Computed values

gas-phase dissociative electron attachment e⁻ + BiMe3 → BiMe2⁻ + CH3
functional: ωB97M-V//ωB97X-D3(BJ)
remark: not checked against measurements
thermochemical threshold energy at 0 K: 1.28 eV

dissociation of gaseous W(OH) into W and OH
functional: ωB97M-V//ωB97X-D3(BJ)
remark: not checked against measurements; includes a large, rough spin-orbit shift; a ground state's spin is unsure
bond dissociation energy at 0 K: 4.66 eV

Ru(10-10) with one top-layer Ru atom replaced by F, F moves off-site on relaxation
functional: BEEF-vdW on rescaled rev-vdW-DF2 geometries
remark: the same calculation in rev-vdW-DF2 missed its lab check on pure metals
substitution energy (F taken from gaseous HF minus ½ H2, Ru returned to solid Ru): 0.32 eV
segregation energy (from the like site 4.6 Å deep, negative if this site is favored): -4.01 eV

gaseous Al(iBu), name: isobutylaluminium
functional: B2GP-PLYP-D3(BJ)//ωB97X-D3(BJ)
vertical ionization energy: 7.27 eV
adiabatic ionization energy: 7.13 eV